| Crystal | Space group | System | Method | Tensile surface stress averaged over directions [N/m] |
|---|---|---|---|---|
| GeAsTe3 | P21/m | (100) surface, ending in Te over As | r2SCAN+rVV10 | 0.2 |
| TaIr | Pmma | (001) surface, ending in Ta over 2 Ir | r²SCAN | 2.5 |